Calculations on cubic ZrZn3 in Pm-3m, #221 with WC yield an elastic constant C44 of 77.30 GPa, a Poisson's ratio (Hill average) of 0.298, a longitudinal speed of sound in a polycrystal of 4.883 km/s, a transverse speed of sound in a polycrystal of 2.621 km/s and an elastic Debye temperature of 345.1 K.
With MACE-MPA-0+D3(BJ) (machine-learned potential), we obtain for tetragonal InPO4 (indium phosphate) in I4_1/amd, #141 an elastic constant C44 of 71.84 GPa, a Poisson's ratio (Hill average) of 0.328, a longitudinal speed of sound in a polycrystal of 6.843 km/s, a transverse speed of sound in a polycrystal of 3.465 km/s and an elastic Debye temperature of 516.7 K.